Q: What does r2SCAN give for monoclinic Ba<sub>4</sub>IrIn in C2/c?
A: The resistivity–mean free path product along the worst axis is 74.5 ×10⁻¹⁶ Ω m² and the transport spin polarization P<sub>t</sub> is 18 %.

Q: What does r2SCAN+rVV10 give for orthorhombic Ca<sub>2</sub>Sb<sub>3</sub> in Pnna?
A: The resistivity–mean free path product along the worst axis is 169 ×10⁻¹⁶ Ω m².

Q: What does r2SCAN give for Ti2AgC in R-3m?
A: The resistivity–mean free path product along the worst axis is 32.4 ×10⁻¹⁶ Ω m² and the transport spin polarization P<sub>t</sub> is -5 %.

Task: estimate the r2SCAN result for monoclinic Na<sub>2</sub>LiAs<sub>2</sub> in C2/m.
Answer: resistivity–mean free path product along the worst axis 50.7 ×10⁻¹⁶ Ω m²